## a single Co adatom on two layers of pseudomorphic Ni on Cu(111)
transition-state theory on r2SCAN+rVV10 with PBEsol's prefactor results
remark: not checked against measurements; the added element's arrangement is assumed; only a scale, as the barrier is under 3 kT
rate per path of hopping in the easiest direction (25 °C): 1.7e+11 s⁻¹
rate per path of hopping in the easiest direction (100 °C): 3.1e+11 s⁻¹
rate per path of hopping in the easiest direction (250 °C): 6.1e+11 s⁻¹
rate per path of hopping in the easiest direction (400 °C): 8.9e+11 s⁻¹

## a-GaZnO (Ga:Zn = 1:1), O atom (neighbours Ga at 1.88 Å (which has 4 O), Zn at 1.97 Å (4 O), Ga at 2.00 Å (6 O)), defect-free, quenched sample 7, 1 eV broadening, energy scale calibrated to ZnO's measured peak
r2SCAN with a full core hole results
remark: such values missed their lab check; a learned potential made the glass
onset of the O K-edge absorption (where the cross-section reaches 0.25 Mb): 532.21 eV
centroid of the O K-edge absorption (over 528 to 548 eV): 538.50 eV
peak energy of the O K-edge absorption (1st of 3 peaks): 534.9 eV
peak energy of the O K-edge absorption (2nd of 3 peaks): 538.4 eV
peak energy of the O K-edge absorption (3rd of 3 peaks): 542.1 eV

## H in a subsurface interstitial site of TiN(100), the most weakly bound atom of an adsorbed layer of 9.8 H atoms/nm² (7 per cell), with the others left on the surface, most stable site up to 2.15 Å deep
RPBE on rescaled rev-vdW-DF2 geometries results
remark: the same calculation in rev-vdW-DF2 missed its lab check on pure metals; metastable, as a structure with two adatoms bonded lies lower; reference state: metastable, as a structure with two adatoms bonded lies lower
energy relative to H on the surface: 0.72 eV

## Ge dangling bond backed by two Si and one Ge near the interface of SiO₂ on relaxed Si₀.₇₅Ge₀.₂₅(001), 0.9 Å into the Si0.75Ge0.25 from interface 1, total charge 0, reaction: Ge-H → bare Ge + H in a nearby bond
RPBE + transition-state theory with a kT/h prefactor results
remark: one path at one site in one model; the products have a lower arrangement; the same calculation in HSE06 missed its lab check
log10 of the zero-point-corrected reverse rate per second (at 125 °C): 10.9
log10 of the zero-point-corrected reverse rate per second (at 400 °C): 11.9